{"formula": "Sc5Mg2Pt2In", "sg": "P4/mbm", "xc": "r²SCAN", "volume-normalized absorption cross section of a small nanosphere in water (400–700 nm) [μm²/μm³]": 21, "volume-normalized absorption cross section of a small nanosphere in water (700–1350 nm) [μm²/μm³]": 7.3}
{"formula": "LaThN2I", "sg": "No. 11", "xc": "r2SCAN+rVV10", "EFG tensor eigenvalue Vzz for La [×10²¹ V/m²]": 14.9, "La quadrupolar asymmetry parameter ηQ": 0.20, "La quadrupolar coupling constant CQ (absolute value) [MHz]": 74.4, "position of the highest-frequency peak in the lanthanum NQR spectrum [MHz]": 15.9, "EFG tensor eigenvalue Vzz for Th [×10²¹ V/m²]": 45.1, "Th quadrupolar asymmetry parameter ηQ": 0.08}